Computed values

## dried amorphous SiO2 with strained, exposed Si sites, 1.4 free OH/nm² and adsorbed NF3, coverage 0.69 per nm², reacted: split into NOF (with O from the surface, unbound) and 2 × F (on Si), 2 F-N bonds opened
ωB97M-V//r2SCAN+rVV10 results
remark: the same calculation in r2SCAN+rVV10 missed its lab check; one small patch, and a learned potential made the glass; the surface is metastable, as it has a lower form; other products may be lower
reactive adsorption energy E_ads vs. gas-phase adsorbate (more negative = stronger binding): -5.33 eV

## HCl adsorbed on clean Si(100)-(2×2), primitive cell, buckled dimers, coverage 0.85 per nm², reacted: split into Cl (on Si) and H (on Si), 1 Cl-H bond opened
rev-vdW-DF2//r2SCAN+rVV10 results
remark: the same calculation in r2SCAN+rVV10 missed its lab check; other products may be lower
reactive adsorption energy E_ads vs. gas-phase adsorbate (more negative = stronger binding): -2.66 eV